Task: estimate the GGA-PBE result for monoclinic NdCoNi₂B₄ (Pm).
Answer: average distance from the Nd site to its 7 nearest neighbors 2.671 Å